Calculated properties

a mean-field microkinetic model on RPBE//rev-vdW-DF2 (worse than guessing on published processes) gives thermal ALD of Ni2Si on Ni-terminated δ-Ni2Si(100) (axes b < a < c) from Ni(iPr-dad)2, then SiH2Cl2 (doses: 10 Pa for 2 s then 100 Pa for 10 s, with 5 s purges, iPr-dad: 1,4-diisopropyl-1,4-diazabutadiene) (remark: this model missed its lab check; growth from the precursor alone may be false; the model has no sink for the precursor's carbon, so any that stays limits growth; some by-products' volatility is assumed; no growth of Ni2Si; that may be false, as this functional puts deposition too far uphill; not yet steady) a net Ni loading per cycle at T = 400 °C of 0.00 atoms/nm² and a net Si loading per cycle at T = 400 °C of 0.0082 atoms/nm².